With PET-OMat-S (machine-learned potential), we obtain for Nb₅P₆ (space group P6₃/mcm) (remark: without LO-TO splitting) a maximum zone-center phonon frequency (no LO-TO splitting) of 397 1/cm.
Calculations on ordered GaP₀.₂₅As₀.₂₅Sb₀.₅ (space group P1) (uniaxial strain ∥ [100]: +0.75%) with PET-OMat-S (machine-learned potential) yield a volume per atom of 26.1 A^3/atom.
Calculations on ordered Hf₀.₇₅Ti₀.₂₅N (space group Pm3̄m) with MACE-MPA-0 (machine-learned potential) yield a G_VRH of 136.8 GPa, an E_VRH of 352.8 GPa, a second-order elastic constant C11 of 512.1 GPa, a second-order elastic constant C12 of 164.1 GPa, a second-order elastic constant C44 of 116.3 GPa and a VRH Poisson's ratio of 0.290.
With PET-OMat-S (machine-learned potential), we obtain for CuAlCr₄S₈ (space group F4̄3m) ((111) in-plane biaxial strain of -2%) a volume per atom of 17.2 A^3/atom.
With PBE, we obtain for WMoO6 (space group P21) (+2.4% biaxial strain in the (001) plane) a calculated smallest valence-to-conduction band gap at the same k-point of 1.218 eV.
Calculations on HgSi₄ (space group Fmmm) with PBE yield a calculated bandgap energy of 0.00 eV.
With MS2, we obtain for HgSiNAs (space group P3m1) (remark: doubtful: it includes the strain energy of another functional's geometry) an E_form of 0.23 eV atom⁻¹.
Calculations on a free-standing 2D crystal of AgGaSSe with MS2 (remark: doubtful) yield an electron work function of 5.47 eV.
Calculations on rocksalt cadmium monosulfide (space group Fm3̄m) (Pmmn before relaxation) with PBEsol+D3(BJ) yield an E − E_ZB of 14.74 meV/atom.
With EAM (force field), we obtain for Ni₃Au (space group R3̄m) (+1.5% shear deformation between [11̄00] and [112̄0]) an energy relative to the unstrained structure of 0.397 meV/atom and a shear stress component of 0.667 GPa.
With SevenNet-l3i5+D3(BJ) (machine-learned potential), we obtain for Ba₂ZrSnO₆ (space group P4/mmm) a bulk modulus of 151 GPa.
With PBE, we obtain for GaC (space group P6₃/mmc) (in the NbC lattice) a lowest optical phonon frequency at Γ (imaginary shown as negative) of -38.17 1/cm.
Calculations on AgAlMo₂O₈ (space group P2/c) with PBEsol yield a calculated smallest valence-to-conduction band gap at the same k-point of 1.755 eV.
Calculations on CoPt2NiAl4 (space group Pm) with PBEsol yield an electronic density of states near the Fermi level (within about 0.2 eV) of 0.304 states/eV per atom.
Calculations on Mn₃Fe₂TiO₈ (space group C2/m) with PBE+U yield a largest atomic spin magnetic moment of 4.580 μ_B.
With r²SCAN+D3(BJ), we obtain for TaMo3S8 (space group Imm2) (+3% biaxial strain in the (010) plane) an electronic density of states near the Fermi level (within about 0.4 eV) of 0.239 states/eV per atom, an energy relative to the unstrained structure of 26.56 meV/atom and a ⟨σ_∥⟩ (tension positive) of 7.656 GPa.
With r²SCAN+rVV10, we obtain for CuSnO₂ (space group P4mm) an electronic density of states near the Fermi level (within about 0.2 eV) of 0.374 states/eV per atom and a Fermi velocity averaged over the Fermi surface of 3.817 10⁵ m/s.
With PBEsol, we obtain for Sn₂GePb₅ (space group Pmm2) ((001) in-plane biaxial strain of +2%) a unit-cell parameter a of 4.743 Å, a unit-cell parameter b of 9.602 Å, a c-axis lattice parameter of 6.535 Å, a volumetric mass density of 7.510 g/cm3, a mean nearest-neighbour distance of 2.833 Å and a minimum distance from Sn to its nearest neighbors of 2.748 Å.
With PBEsol, we obtain for HfSiC₂ (space group P3m1) (+2% uniaxial deformation along [0001], cell otherwise fixed) a CBM effective mass of 0.37 m₀.
With HSE03, we obtain for SnSi7 (space group Pm) (-0.75% biaxial strain in the (100) plane) a calculated bandgap energy of 0.35 eV.
With r2SCAN, we obtain for Cs₂RbCoF₆ (space group P1̄) a magnetic moment per atom of 0.40 μB per atom.
Calculations on Hf₃VCN₃ (space group Amm2) (+4.5% shear deformation between [010] and [001]) with LAK yield a magnetic moment per atom of 0.25 μB per atom.
Calculations on Ba₂SrPbHf₄O₁₂ (space group I4/mmm) (uniaxial strain ∥ [100]: -2.4%) with PBEsol yield a calculated bandgap energy of 3.56 eV.
With PBE, we obtain for cesium monosilicide (space group I4₁/acd) ((100) in-plane biaxial strain of +1.5%) a CBM effective mass of 0.47 m₀.